With vdW-DF-cx, we obtain for HfSSe (P-6m2) (remark: doubtful) an electronic density of states near the Fermi level (within about 0.2 eV) of 0.161 states/eV per atom.
Calculations on dhcp palladium ((0001) biaxial strain, ε = +1%) with WC yield an electronic density of states near the Fermi level (within about 0.2 eV) of 2.296 states/eV per atom and an average v$_{F}$ of 2.174 10⁵ m/s.
Calculations on MoSi2-type CuHf$_{2}$ ((001) biaxial strain, ε = +0.8%) with LDA+SOC yield an electronic density of states near the Fermi level (within about 0.2 eV) of 0.544 states/eV per atom and an average v$_{F}$ of 3.744 10⁵ m/s.
Calculations on PbSrRu2O6 (Amm2) with DFT-LDA yield an electronic density of states near the Fermi level (within about 0.2 eV) of 0.596 states/eV per atom.
With DFT (PBEsol), we obtain for Co$_{2}$Mn$_{2}$ZrCa (Imm2) (ε$_{biax}$ = +2% in the (001) plane, all other strains zero) an electronic density of states near the Fermi level (within about 0.2 eV) of 1.031 states/eV per atom, a spin polarization P close to the Fermi level of -8.87 %, a highest spin magnetic moment among all atomic sites of 2.261 μB, an E$_{strain}$ of 8.112 meV atom⁻¹ and an average in-plane stress (tensile positive) of 4.340 GPa.
Calculations on AlCNi3 (Pm-3m) (+4.5% uniaxial strain along [110], other dimensions held) with DFT (PBEsol) yield an electronic density of states near the Fermi level (within about 0.2 eV) of 0.440 states/eV per atom, an E$_{strain}$ of 18.48 meV atom⁻¹ and a uniaxial stress (+ tensile, − compressive) of 12.48 GPa.
With DFT-LDA, we obtain for GaCa$_{3}$ (Fm-3m) (at a pressure of 2 GPa) an electronic density of states near the Fermi level (within about 0.2 eV) of 0.725 states/eV per atom and an average v$_{F}$ of 3.638 10⁵ m/s.
Calculations on NbZr$_{2}$O$_{6}$ (P-3m1) with DFT-LDA yield an electronic density of states near the Fermi level (within about 0.2 eV) of 0.667 states/eV per atom.
With DFT (PBEsol), we obtain for Nb$_{2}$TaP$_{3}$ (I4/mmm) (at a pressure of 4 GPa) an electronic density of states near the Fermi level (within about 0.2 eV) of 0.731 states/eV per atom.
With DFT (PBE), we obtain for TiW$_{2}$GeSi$_{5}$ (I4mm) an electronic density of states near the Fermi level (within about 0.2 eV) of 0.240 states/eV per atom.
With DFT (PBE), we obtain for ScYTi$_{2}$O$_{6}$ (P3m1) (at a pressure of 4.5 GPa) an electronic density of states near the Fermi level (within about 0.2 eV) of 0.405 states/eV per atom, a spin polarization P close to the Fermi level of 94.43 % and a highest spin magnetic moment among all atomic sites of 0.903 μB.
With r2SCAN meta-GGA, we obtain for NiPt$_{2}$CoSi$_{4}$ (Pm) (at a pressure of 6 GPa) an electronic density of states near the Fermi level (within about 0.2 eV) of 0.264 states/eV per atom.
Calculations on AuIn8Sb (C222) with r2SCAN meta-GGA yield an electronic density of states near the Fermi level (within about 0.2 eV) of 0.420 states/eV per atom.
With DFT (PBEsol), we obtain for ordered W$_{0.5}$Mo$_{0.5}$N (P-3m1) ((0001) biaxial strain, ε = +1%) an electronic density of states near the Fermi level (within about 0.2 eV) of 0.431 states/eV per atom, an average v$_{F}$ of 7.385 10⁵ m/s, an E$_{strain}$ of 4.156 meV atom⁻¹ and an average in-plane stress (tensile positive) of 6.696 GPa.
With r2SCAN meta-GGA, we obtain for TaHf$_{5}$C$_{4}$ (P-3m1) (remark: doubtful: the k-mesh, or the interpolation on it, may be too coarse) an electronic density of states near the Fermi level (within about 0.2 eV) of 0.353 states/eV per atom.
With WC, we obtain for CrWN$_{2}$ (P3m1) (in the unit cell of WMoN$_{2}$) an electronic density of states near the Fermi level (within about 0.2 eV) of 0.307 states/eV per atom, a spin polarization P close to the Fermi level of 26.28 % and a highest spin magnetic moment among all atomic sites of 1.947 μB.
With vdW-DF-C09, we obtain for Sn$_{2}$Ni$_{2}$Cu$_{3}$Ag (Pmm2) (uniaxial strain ε = +1.5% along [100]) an electronic density of states near the Fermi level (within about 0.2 eV) of 0.455 states/eV per atom.
Calculations on TiV2 (Fd-3m) (+0.75% uniaxial strain along [111]) with r2SCAN meta-GGA yield an electronic density of states near the Fermi level (within about 0.2 eV) of 2.688 states/eV per atom, an E$_{strain}$ of -0.202 meV atom⁻¹ and a uniaxial stress (+ tensile, − compressive) of -0.479 GPa.
With r2SCAN meta-GGA, we obtain for Au$_{2}$Sr (P6/mmm) (ε$_{biax}$ = -1.5% in the (0001) plane, all other strains zero) an electronic density of states near the Fermi level (within about 0.2 eV) of 0.308 states/eV per atom, an average v$_{F}$ of 8.357 10⁵ m/s, an E$_{strain}$ of 7.777 meV atom⁻¹ and an average in-plane stress (tensile positive) of -3.312 GPa.
With DFT (PBE), we obtain for TiBiSc2O6 (R32) (on the lattice of TiYSc2O6) (remark: doubtful) an electronic density of states near the Fermi level (within about 0.2 eV) of 0.279 states/eV per atom and a spin polarization P close to the Fermi level of 40.02 %.
With DFT (PBE), we obtain for ordered TiSi$_{0.5}$Ge$_{0.5}$ (Pmmm) (at a pressure of 5 GPa) an electronic density of states near the Fermi level (within about 0.2 eV) of 0.576 states/eV per atom.
Calculations on Fe6CoNi (Amm2) (-0.5% biaxial strain in the (001) plane) with DFT (PBEsol) yield an electronic density of states near the Fermi level (within about 0.2 eV) of 1.044 states/eV per atom, a spin polarization P close to the Fermi level of -29.01 %, a highest spin magnetic moment among all atomic sites of 2.466 μB, an E$_{strain}$ of 0.739 meV atom⁻¹ and an average in-plane stress (tensile positive) of -1.861 GPa.
Calculations on ZnAg$_{6}$Si (Pmm2) ((001) biaxial strain, ε = +1.5%) with DFT (PBE) yield an electronic density of states near the Fermi level (within about 0.2 eV) of 0.253 states/eV per atom, an E$_{strain}$ of 3.249 meV atom⁻¹ and an average in-plane stress (tensile positive) of 1.970 GPa.
Calculations on rock-salt neodymium monosulfide (uniaxial strain ε = +2.4% along [001]) with DFT (PBE) yield an electronic density of states near the Fermi level (within about 0.2 eV) of 1.869 states/eV per atom, an average v$_{F}$ of 1.273 10⁵ m/s, a spin polarization P close to the Fermi level of 84.95 %, a highest spin magnetic moment among all atomic sites of 3.379 μB, an E$_{strain}$ of 6.772 meV atom⁻¹ and a uniaxial stress (+ tensile, − compressive) of 3.408 GPa.
With PBEsol+SOC, we obtain for a sheet of WNbSe4 an electronic density of states near the Fermi level (within about 0.2 eV) of 0.652 states/eV per atom.
With DFT (PBE), we obtain for Pd$_{6}$FeMn (P4/mmm) an electronic density of states near the Fermi level (within about 0.2 eV) of 0.738 states/eV per atom, a spin polarization P close to the Fermi level of -24.38 % and a highest spin magnetic moment among all atomic sites of 3.901 μB.
Calculations on CaF2-type In$_{2}$Au with r2SCAN meta-GGA yield an electronic density of states near the Fermi level (within about 0.2 eV) of 0.327 states/eV per atom and an average v$_{F}$ of 12.26 10⁵ m/s.
Calculations on SnVAs$_{2}$Cl$_{2}$ (P2/m) with rVV10 yield an electronic density of states near the Fermi level (within about 0.2 eV) of 0.559 states/eV per atom, a spin polarization P close to the Fermi level of 40.53 % and a highest spin magnetic moment among all atomic sites of 0.829 μB.
Calculations on palladium monotelluride (R-3m) with DFT (PBE) yield an electronic density of states near the Fermi level (within about 0.2 eV) of 0.527 states/eV per atom and an average v$_{F}$ of 7.391 10⁵ m/s.
With r2SCAN meta-GGA, we obtain for RuZrSr$_{2}$O$_{6}$ (I4/m) an electronic density of states near the Fermi level (within about 0.2 eV) of 0.273 states/eV per atom, a spin polarization P close to the Fermi level of -100 % and a highest spin magnetic moment among all atomic sites of 1.466 μB.
Calculations on Pd$_{4}$Ba$_{2}$PSi$_{3}$ (P4mm) with DFT (PBE) (remark: doubtful: the k-mesh, or the interpolation on it, may be too coarse) yield an electronic density of states near the Fermi level (within about 0.2 eV) of 0.443 states/eV per atom.
With r2SCAN+D3(BJ), we obtain for WNbS$_{4}$ (Cm) (-4.5% [010] uniaxial strain, lateral dimensions fixed) an electronic density of states near the Fermi level (within about 0.2 eV) of 0.462 states/eV per atom, an E$_{strain}$ of 29.74 meV atom⁻¹ and a uniaxial stress (+ tensile, − compressive) of -11.66 GPa.